First-principles data

[r2SCAN meta-GGA] antipolar orthorhombic (Pbca) Hf0.5Zr0.5O2 with Al on 6.25% of the cation sites and compensating vacancies on 1.56% of the O sites, clamped to the polar phase's (111) plane at -2% biaxial strain, in its own lowest orientation, one quasi-random Hf15Zr15Al2O63 cell (remark: not checked against measurements; the polar phase is strongly distorted): ΔE vs. polar Pca21 film = 12.9 meV per formula unit
[r2SCAN+rVV10] tetragonal (P42/nmc) Hf0.5Zr0.5O2 with Ge on 6.25% of the cation sites, clamped to the polar phase's (111) plane at -1% biaxial strain, in its own lowest orientation, one quasi-random Hf15Zr15Ge2O64 cell (remark: this method missed its lab check; the tetragonal cell is distorted, and is tetragonal only on average): ΔE vs. polar Pca21 film = -11.3 meV per formula unit
[HSE06 on r2SCAN+rVV10 geometries] cerium-doped Hf₀.₅Zr₀.₅O₂ in the polar Pca2_1 phase, Ce on 6.25% of cation sites, clamped to the polar phase's (111) plane at -3% biaxial strain, in its own lowest orientation, one quasi-random Hf15Zr15Ce2O64 cell (remark: not checked against measurements): ΔE vs. polar Pca21 film = -0.7 meV per formula unit
[r2SCAN meta-GGA] monoclinic (P21/c) Hf0.5Zr0.5O2 with Mg on 3.12% of the cation sites and compensating vacancies on 1.56% of the O sites, clamped to the polar phase's (001) plane at +2% biaxial strain, in its own lowest orientation, one quasi-random Zr16Hf15MgO63 cell (remark: not checked against measurements): ΔE vs. polar Pca21 film = -85.1 meV per formula unit
[r2SCAN+rVV10] antipolar orthorhombic (Pbca) HfO2 with Al on 6.25% of the cation sites and compensating vacancies on 1.56% of the O sites, clamped to the polar phase's (111) plane at -1% biaxial strain, in its own lowest orientation, one quasi-random Hf30Al2O63 cell (remark: not checked against measurements): ΔE vs. polar Pca21 film = -6.4 meV per formula unit
[HSE06 on r2SCAN+rVV10 geometries] tetragonal (P42/nmc) Hf0.5Zr0.5O2 with Ti on 6.25% of the cation sites, clamped to the polar phase's (111) plane at -1% biaxial strain, in its own lowest orientation, one quasi-random Hf15Zr15Ti2O64 cell (remark: the same calculation in r2SCAN+rVV10 missed its lab check; the tetragonal cell is distorted, and is tetragonal only on average): ΔE vs. polar Pca21 film = 18.9 meV per formula unit
[DFT-LDA] O-deficient, Ca-doped monoclinic Hf₀.₅Zr₀.₅O₂ (P21/c), 3.12% of cation sites holding Ca and 1.56% of O sites empty for charge neutrality, clamped to the polar phase's (111) plane at +3% biaxial strain, in its own lowest orientation, one quasi-random Zr16Hf15CaO63 cell (remark: not checked against measurements): ΔE vs. polar Pca21 film = -44.3 meV per formula unit
[GGA-PBEsol] P21/c HfO₂, clamped to the polar phase's (001) plane at +1% biaxial strain, in its own lowest orientation (remark: not checked against measurements): ΔE vs. polar Pca21 film = -58.2 meV per formula unit
[HSE06 on r2SCAN+rVV10 geometries] tetragonal (P42/nmc) ZrO2 with Ba on 3.12% of the cation sites and compensating vacancies on 1.56% of the O sites, clamped to the polar phase's (111) plane at -3% biaxial strain, in its own lowest orientation, one quasi-random Zr31BaO63 cell (remark: the same calculation in r2SCAN+rVV10 missed its lab check; the tetragonal cell is distorted, and is tetragonal only on average): ΔE vs. polar Pca21 film = -49.8 meV per formula unit
[DFT-LDA] vacancy-compensated Sr-doped ZrO₂ in the antipolar Pbca structure, 3.12% Sr on cation sites, 1.56% V_O on O sites, clamped to the polar phase's (111) plane at -1% biaxial strain, in its own lowest orientation, one quasi-random Zr31SrO63 cell (remark: not checked against measurements): ΔE vs. polar Pca21 film = -15.8 meV per formula unit
[r2SCAN+rVV10] polar o-HfO₂ with 3.12% of the cations replaced by Mg and 1.56% of the O sites left vacant as compensation, clamped to the polar phase's (001) plane at -3% biaxial strain, in its own lowest orientation, one quasi-random Hf31MgO63 cell (remark: not checked against measurements): ΔE vs. polar Pca21 film = -63.8 meV per formula unit
[DFT-LDA] O-deficient, Y-doped monoclinic ZrO₂ (P21/c), 6.25% of cation sites holding Y and 1.56% of O sites empty for charge neutrality, clamped to the polar phase's (001) plane at +3% biaxial strain, in its own lowest orientation, one quasi-random Zr30Y2O63 cell (remark: not checked against measurements): ΔE vs. polar Pca21 film = -95.8 meV per formula unit
[r2SCAN meta-GGA] antipolar orthorhombic (Pbca) HfO2 with Si on 6.25% of the cation sites, clamped to the polar phase's (111) plane at -2% biaxial strain, in its own lowest orientation, one quasi-random Hf30Si2O64 cell (remark: not checked against measurements): ΔE vs. polar Pca21 film = 6.8 meV per formula unit
[HSE06 on r2SCAN+rVV10 geometries] P42/nmc tetragonal Hf₀.₅Zr₀.₅O₂, Gd on 6.25% of cation sites, compensating O vacancies on 1.56% of O sites, clamped to the polar phase's (001) plane at +1% biaxial strain, in its own lowest orientation, one quasi-random Hf15Zr15Gd2O63 cell (remark: the same calculation in r2SCAN+rVV10 missed its lab check; the tetragonal cell is distorted, and is tetragonal only on average): ΔE vs. polar Pca21 film = 24.8 meV per formula unit
[DFT-LDA] non-polar orthorhombic HfO₂ (space group Pbcn) doped with 6.25 cat.% Ce, clamped to the polar phase's (111) plane at +3% biaxial strain, in its own lowest orientation, one quasi-random Hf30Ce2O64 cell (remark: not checked against measurements): ΔE vs. polar Pca21 film = 70.3 meV per formula unit
[r2SCAN meta-GGA] tetragonal (P42/nmc) HfO2 with Ba on 3.12% of the cation sites and compensating vacancies on 1.56% of the O sites, clamped to the polar phase's (111) plane at -1% biaxial strain, in its own lowest orientation, one quasi-random Hf31BaO63 cell (remark: the same calculation in r2SCAN+rVV10 missed its lab check; the tetragonal cell is distorted, and is tetragonal only on average): ΔE vs. polar Pca21 film = 53.4 meV per formula unit
[r2SCAN+rVV10] polar o-Hf₀.₅Zr₀.₅O₂ with 6.25% of the cations replaced by Ga and 1.56% of the O sites left vacant as compensation, clamped to the polar phase's (111) plane at +2% biaxial strain, in its own lowest orientation, one quasi-random Hf15Zr15Ga2O63 cell (remark: not checked against measurements): ΔE vs. polar Pca21 film = 0.0 meV per formula unit
[r2SCAN meta-GGA] vacancy-compensated Sc-doped Hf₀.₅Zr₀.₅O₂ in the antipolar Pbca structure, 6.25% Sc on cation sites, 1.56% V_O on O sites, clamped to the polar phase's (001) plane at 0% biaxial strain, in its own lowest orientation, one quasi-random Hf15Zr15Sc2O63 cell (remark: not checked against measurements): ΔE vs. polar Pca21 film = -8.4 meV per formula unit
[GGA-PBEsol] vacancy-compensated Y-doped Hf₀.₅Zr₀.₅O₂ in the antipolar Pbca structure, 6.25% Y on cation sites, 1.56% V_O on O sites, clamped to the polar phase's (111) plane at -2% biaxial strain, in its own lowest orientation, one quasi-random Hf15Zr15Y2O63 cell (remark: not checked against measurements): ΔE vs. polar Pca21 film = -10.2 meV per formula unit
[DFT-LDA] antipolar orthorhombic (Pbca) ZrO2 with Sc on 6.25% of the cation sites and compensating vacancies on 1.56% of the O sites, clamped to the polar phase's (111) plane at 0% biaxial strain, in its own lowest orientation, one quasi-random Zr30Sc2O63 cell (remark: not checked against measurements): ΔE vs. polar Pca21 film = -9.6 meV per formula unit
[HSE06 on r2SCAN+rVV10 geometries] antipolar orthorhombic (Pbca) Hf0.5Zr0.5O2 with Si on 6.25% of the cation sites, clamped to the polar phase's (001) plane at -3% biaxial strain, in its own lowest orientation, one quasi-random Hf15Zr15Si2O64 cell (remark: not checked against measurements): ΔE vs. polar Pca21 film = -16.6 meV per formula unit
[HSE06 on r2SCAN+rVV10 geometries] vacancy-compensated Sr-doped HfO₂ in the antipolar Pbca structure, 3.12% Sr on cation sites, 1.56% V_O on O sites, clamped to the polar phase's (001) plane at +1% biaxial strain, in its own lowest orientation, one quasi-random Hf31SrO63 cell (remark: not checked against measurements): ΔE vs. polar Pca21 film = -15.0 meV per formula unit
[r2SCAN meta-GGA] polar o-ZrO₂ with 6.25% of the cations replaced by Gd and 1.56% of the O sites left vacant as compensation, clamped to the polar phase's (001) plane at +3% biaxial strain, in its own lowest orientation, one quasi-random Zr30Gd2O63 cell (remark: not checked against measurements): ΔE vs. polar Pca21 film = -23.4 meV per formula unit
[r2SCAN meta-GGA] O-deficient, Ca-doped monoclinic HfO₂ (P21/c), 3.12% of cation sites holding Ca and 1.56% of O sites empty for charge neutrality, clamped to the polar phase's (111) plane at +3% biaxial strain, in its own lowest orientation, one quasi-random Hf31CaO63 cell (remark: not checked against measurements): ΔE vs. polar Pca21 film = -50.6 meV per formula unit
[HSE06 on r2SCAN+rVV10 geometries] polar orthorhombic (Pca21) Hf0.5Zr0.5O2 with La on 6.25% of the cation sites and compensating vacancies on 1.56% of the O sites, clamped to the polar phase's (111) plane at 0% biaxial strain, in its own lowest orientation, one quasi-random Hf15Zr15La2O63 cell (remark: not checked against measurements): ΔE vs. polar Pca21 film = 0.0 meV per formula unit
[r2SCAN meta-GGA] antipolar orthorhombic (Pbca) ZrO2 with Ge on 6.25% of the cation sites, clamped to the polar phase's (111) plane at -2% biaxial strain, in its own lowest orientation, one quasi-random Zr30Ge2O64 cell (remark: not checked against measurements): ΔE vs. polar Pca21 film = 2.4 meV per formula unit
[r2SCAN+rVV10] ZrO₂, tetragonal, S.G. P42/nmc, 6.25% of cation sites occupied by Ti, clamped to the polar phase's (111) plane at -3% biaxial strain, in its own lowest orientation, one quasi-random Zr30Ti2O64 cell (remark: this method missed its lab check; the tetragonal cell is distorted, and is tetragonal only on average): ΔE vs. polar Pca21 film = -40.3 meV per formula unit
[DFT-LDA] monoclinic (P21/c) ZrO2 with Mg on 3.12% of the cation sites and compensating vacancies on 1.56% of the O sites, clamped to the polar phase's (001) plane at +3% biaxial strain, in its own lowest orientation, one quasi-random Zr31MgO63 cell (remark: not checked against measurements): ΔE vs. polar Pca21 film = -103.0 meV per formula unit
[DFT-LDA] P21/c Hf₀.₅Zr₀.₅O₂, clamped to the polar phase's (111) plane at -1% biaxial strain, in its own lowest orientation, one quasi-random Hf16Zr16O64 cell (remark: not checked against measurements; the monoclinic phase is strongly distorted): ΔE vs. polar Pca21 film = 41.0 meV per formula unit
[HSE06 on r2SCAN+rVV10 geometries] ZrO₂:Ce (6.25 cat%) in the monoclinic P21/c phase, clamped to the polar phase's (111) plane at -3% biaxial strain, in its own lowest orientation, one quasi-random Zr30Ce2O64 cell (remark: not checked against measurements): ΔE vs. polar Pca21 film = 7.5 meV per formula unit